Simulation summary

Q: What does DFT-LDA give for Sn2SSe in Pmn21 (remark: doubtful: it includes the strain energy of another functional's geometry)?
A: The ΔH_f is -0.47 eV per atom.

Q: What does rev-vdW-DF2 give for hafnium vanadium oxide (HfV2O6) in C222, #21 (remark: doubtful: it includes the strain energy of another functional's geometry)?
A: The ΔH_f is -2.72 eV per atom.

Task: estimate the revTPSS result for ordered CdS0.5Se0.5 in P4/mmm, #123.
Answer: ΔH_f -0.50 eV per atom

Q: What does DFT (PBE) give for NaMn2InSe4 in I-42m?
A: The ΔH_f is -0.61 eV per atom.

Task: estimate the DFT-LDA result for BaPb7Zn4S12 in Pm (remark: doubtful: it includes the strain energy of another functional's geometry).
Answer: ΔH_f -0.76 eV per atom

Task: estimate the SCAN result for ordered YSc0.5In0.5N2 in R3m, #160 (remark: doubtful: it includes the strain energy of another functional's geometry).
Answer: ΔH_f -1.52 eV per atom

Q: What does SCAN give for molybdenum rhenium selenide (Mo3ReSe8) in Pmm2, #25 (remark: doubtful: it includes the strain energy of another functional's geometry)?
A: The ΔH_f is -0.52 eV per atom.

Q: What does DFT (PBE) give for strontium magnesium cadmium hydride (SrMg2CdH8) in P-3m1, #164?
A: The ΔH_f is 0.06 eV per atom.

Task: estimate the DFT (PBEsol) result for Ni4MnAl3 in Im-3m (remark: doubtful: it includes the strain energy of another functional's geometry).
Answer: ΔH_f -0.51 eV per atom

Task: estimate the DFT (PBEsol) result for L10 NiPt in P4/mmm (spins ferromagnetic).
Answer: ΔH_f -0.09 eV per atom
Measurements on Pt0.5Ni0.5 (alloy, Fm-3m) find a formation enthalpy of -9.264 kJ/mol (298 K, solid solution, from solid Pt and Ni).

Q: What does DFT (PBEsol) give for ordered Ta0.5Nb0.5N in Imm2, #44?
A: The ΔH_f is -1.58 eV per atom.

Task: estimate the MACE-MPA-0 (machine-learned potential) result for TiGe2O6 in C222.
Answer: ΔH_f -2.24 eV per atom